DFT results

Within r2SCAN, Ga2CoMgSr (P4/mmm) (remark: doubtful) is found to have a volume of 20.7 Å3/atom.
Within r2SCAN, Zn3Co2MgSi2 (P3m1) is found to have a volume of 13.5 Å3/atom.
Pb2MgCaBa2 (Pmc21) (superlattice with a 1 + 1 repeat) was studied in PBEsol+D3 (remark: doubtful: it includes the strain energy of another functional's geometry), where its E_f equals -0.64 eV atom⁻¹.
AuPt3 (Pm-3m) was studied in HSE06 (remark: doubtful), where its density of states N(E) averaged over approximately E_F ± 0.4 eV equals 0.625 states/eV per atom.